First-principles data

[PBEsol on r²SCAN+rVV10 geometries] short-circuited Pt(111)/wurtzite Al0.67Sc0.33N(0001)/Pt(111) capacitor, 8 cation planes thick, ordered alloy with zigzag chains of the rarer cation, fcc Pt strained to fit the film, abrupt single-domain model, polarized from bottom to top, with one added H atom in the layer of cation plane 5 from the bottom, one per 55 Å², neutral cell (remark: not checked against measurements): energy to add one H relative to H2 at 0 K, uncorrected = 0.41 eV